Calculated properties

LiCdSb in P63mc
functional: r2SCANh
computed minimum direct band gap: 0.926 eV

orthorhombic In$_3$PAs$_2$ in Cmc2$_1$
functional: GFN1-xTB (tight binding)
Debye temperature from elastic constants: 200.7 K

trigonal SnPtSSe$_3$ in P3m1
functional: HSE06+D3(BJ)
computed minimum direct band gap: 1.563 eV

tetragonal In$_4$PAsN$_2$ in P-42m
functional: DFT (r2SCAN)
bulk modulus B$_0$: 90 GPa

tetragonal CdAs$_2$ in I4$_1$22, -4.5% (110) biaxial strain
functional: DFT-PBEsol
cell volume per atom: 23.2 Å³/atom

trigonal Ni$_2$Cd$_3$ in P-3m1
functional: HSE03
computed E$_{gap}$: 0.00 eV

Sb4Se4TeS in P2/m
functional: HSE06+D3(BJ)
ΔH$_{mix}$ relative to Sb$_2$Se$_2$Te (R-3m) and Sb$_2$Se$_2$S (R-3m): 20.45 meV/atom

Pd3CuNi2In6 in R-3
functional: DFT-PBEsol
cell volume per atom: 18.7 Å³/atom